A neutral Cl-site vacancy (site 2 of 2) in gamma-cesium lead chloride (40-atom supercell) was studied in DFT-HSE06, where its calculated widest band gap in the vicinity of the Fermi level equals 2.325 eV and its calculated HOMO-LUMO gap equals 0.000 eV. Pb substituting for Au (site 2 of 2) in ScAuO3 [Cmmm] (1 in 6) was studied in DFT-PBEsol, where its calculated widest band gap in the vicinity of the Fermi level equals 1.071 eV and its calculated HOMO-LUMO gap equals 0.000 eV. BaGeO5Zr [C2/c] was studied in DFT-HSE06, where its calculated widest band gap in the vicinity of the Fermi level equals 5.361 eV and its calculated HOMO-LUMO gap equals 5.361 eV. Cu incorporated on the Al sublattice in tialite (aluminum titanate) (1 out of 12) was studied in DD-PBE0 (remark: doubtful), where its calculated widest band gap in the vicinity of the Fermi level equals 3.188 eV. H incorporated on the O sublattice (site 1 of 3) in thortveitite-type calcium pyroarsenate (1 out of 21) was studied in DFT-HSE06 (remark: doubtful: the cell's symmetry or starting geometry may have kept it from a lower structure), where its calculated widest band gap in the vicinity of the Fermi level equals 2.106 eV and its calculated HOMO-LUMO gap equals 1.287 eV. Ga8N7P [Cm] was studied in r²SCAN+D3(BJ), where its calculated widest band gap in the vicinity of the Fermi level equals 1.194 eV and its calculated HOMO-LUMO gap equals 1.194 eV. ordered Cs1.5Rb0.5S [P-4m2] was studied in DD-PBE0, where its calculated widest band gap in the vicinity of the Fermi level equals 3.876 eV and its calculated HOMO-LUMO gap equals 3.876 eV. Within DFT-HSE06, a neutral Hg-site vacancy (site 1 of 5) in Hg5MgSeTe5 [P1] (36-atom supercell) is found to have a calculated widest band gap in the vicinity of the Fermi level of 0.342 eV and a calculated HOMO-LUMO gap of 0.000 eV. Within HSE12, Cd incorporated on the Hg sublattice in HgO2Rb2 [I4/mmm] (1 out of 9) is found to have a calculated widest band gap in the vicinity of the Fermi level of 3.994 eV and a calculated HOMO-LUMO gap of 3.994 eV. A neutral Sr-site vacancy in H6Mg2Sr [P4/mmm] (72-atom supercell) was studied in vdW-DF, where its calculated widest band gap in the vicinity of the Fermi level equals 3.257 eV and its calculated HOMO-LUMO gap equals 0.000 eV. Within DFT-HSE06, Ag incorporated on the Pb sublattice (site 4 of 4) in Pb4S3Se2Sn [Imm2] (1 out of 12) is found to have a calculated widest band gap in the vicinity of the Fermi level of 0.585 eV and a calculated HOMO-LUMO gap of 0.000 eV. Within DFT-PBEsol, a neutral Br vacancy in EuBrI [Pnma] (24-atom cell) is found to have a calculated widest band gap in the vicinity of the Fermi level of 0.211 eV and a calculated HOMO-LUMO gap of 0.211 eV. Within HSE12s+SOC, K substituting for Na in NaHf2N3 [P-3m1] (1 in 4) is found to have a calculated widest band gap in the vicinity of the Fermi level of 2.960 eV and a calculated HOMO-LUMO gap of 2.960 eV. Within HSEsol, S incorporated on the O sublattice (site 4 of 4) in Cs2O13V5 [I4mm] (1 out of 26) is found to have a calculated widest band gap in the vicinity of the Fermi level of 2.259 eV, a calculated HOMO-LUMO gap of 2.259 eV, a total magnetic moment per cell of 2 Bohr magnetons and a maximum spin magnetic moment on a single atom of 0.709 Bohr magnetons. Experimentally, undoped ZnSnP2 (chalcopyrite, I-42d) has a band gap of 1.45 eV. Within DFT-HSE06, B substituting for Sn in chalcopyrite ZnSnP2 [I-42d] (1 in 10) is found to have a calculated widest band gap in the vicinity of the Fermi level of 1.832 eV and a calculated HOMO-LUMO gap of 0.000 eV. Within DFT-HSE06, Ac2FeLiO6 [Fm-3m] (remark: not the ground state) is found to have a calculated widest band gap in the vicinity of the Fermi level of 2.389 eV, a calculated HOMO-LUMO gap of 2.389 eV and a maximum spin magnetic moment on a single atom of 2.751 Bohr magnetons.